Calculated properties

[DFT-r2SCAN] K2BaYSe3I [P21/m]: density = 4.01 g/cm³, energy above competing phases = 71 meV/atom, cohesive energy = 4.07 eV/atom
[DFT-HSE06] NaLaSn2(P2S6)2 [#1]: computed band gap = 2.9 eV
[DFT-r2SCAN] GaAlP2 [#156], temperature: 300, grain: 20: lattice thermal conductivity in its best direction at 300 K by the Boltzmann equation in r2SCAN = 60.92 W/(m K), mean lattice thermal conductivity with one isotope of each element at 300 K by the Boltzmann equation in r2SCAN = 56.74 W/(m K), share of the heat-carrying phonons' scattering that is by four-phonon collisions at 300 K by the Boltzmann equation in r2SCAN = 6.2 %, free path beyond which half of the heat is carried at 300 K by the Boltzmann equation in r2SCAN = 448.6 nm, lattice thermal conductivity along a at 300 K by the Boltzmann equation in r2SCAN = 60.92 W/(m K), lattice thermal conductivity along b at 300 K by the Boltzmann equation in r2SCAN = 60.92 W/(m K)
[DFT-HSE06] BeSi2O5 [P2/c]: computed band gap = 7.6 eV
[DFT-r2SCAN] CaBi3Ge3As5O24 [#143]: formation energy = -1.6 eV/atom
[DFT-r2SCAN] Nb6InSb [#200], (2 1 0) facet: surface energy = 2.0 J/m2
[r2SCAN+U] low-temperature tetragonal (LTT) Nd2NiO4: bulk modulus = 147 GPa
[Boltzmann equation in r2SCAN+U] Mg4MnO5 [I4/m]: share of the lattice thermal conductivity that is tunnelling between modes at 300 K by the Boltzmann equation in r2SCAN+U = 3.19 %, mean width of the phonons, as a share of their frequency, at 300 K by the Boltzmann equation in r2SCAN+U = 1.18 %
[r2SCAN+rVV10] SrCaSe2 [#166]: formation energy = -2.4 eV/atom
[r2SCAN+U] MoBO3 [#167], temperature: 300, grain: 20: share of the heat-carrying phonons' scattering that is by four-phonon collisions at 300 K by the Boltzmann equation in r2SCAN+U = 3.3 %, free path beyond which half of the heat is carried at 300 K by the Boltzmann equation in r2SCAN+U = 94.7 nm
[DFT-r2SCAN] NiTeS [#62]: spin polarisation of the current, negative for the minority spin = 0.00 %, lowest plasma frequency of any direction = 2.25 eV, highest plasma frequency of any direction = 3.59 eV, resistivity times mean free path = 21.4 10⁻¹⁶ Ω m², resistivity times mean free path, along the best axis = 14.1 10⁻¹⁶ Ω m², resistivity times mean free path, along the worst axis = 32.9 10⁻¹⁶ Ω m²
[DFT-r2SCAN] Ca3Pd3Al [#63]: bulk modulus = 61 GPa
[G0W0@r2SCAN, with spin-orbit coupling where it matters, averaged at 300 K, over all directions] AgTaO3 [R-3c]: mean electron mass by G0W0 = 0.53 mₑ
[DFT-r2SCAN] phenakite-type Be2GeO4, (0001) facet: surface energy = 1.4 J/m2
[r2SCAN+D3] Ba2CdTaO6 [Fm-3m], (100) surface: surface energy = 1.3 J/m2
[DFT-HSE06] Tl2CuZnScTe4 [#160]: computed least direct gap = 1.38 eV
[r2SCAN, with independent particles] ScRh3C [#221], gap: HSE06, wavelength: 365, period: 100, width: 30, height: 150: film's refractive index n at 365 nm = 3.35, film's extinction coefficient k at 365 nm = 2.98
[DFT-r2SCAN] Cu2BeSiS4 [#31]: magnetic moment = 0.0 μB/atom
[Boltzmann equation in r2SCAN+U+rVV10] MnV5Cl12 [P-3m1], temperature: 300: mean width of the phonons, as a share of their frequency, at 300 K by the Boltzmann equation in r2SCAN+U = 1.20 %
[r2SCAN+rVV10] Ti5SnTe2 [#140]: density = 6.92 g/cm³, energy above competing phases = 96 meV/atom, cohesive energy = 4.62 eV/atom, states at Fermi level = 0.93 per eV per atom
[r2SCAN with independent particles and HSEsol's gap, where absorption reaches 1 per μm] RhSiTe [#14], gap: own, wavelength: 2000, thickness: 500 (remark: by direct transitions alone, 0.31 eV above the indirect gap): photon energy at which absorption reaches 1 per μm = 1.35 eV
[DFT-r2SCAN] InNb3S6 [P-62m]: formation energy = -1.2 eV/atom
[DFT-r2SCAN] Pr2Fe2O3Te2 [I4/mmm], (118) surface (remark: perhaps lowered by a distortion): surface energy = 0.7 J/m2
[r2SCAN, with independent particles] B2 CoAl: film's extinction coefficient k at 248 nm = 1.44, film's refractive index n at 248 nm = 3.18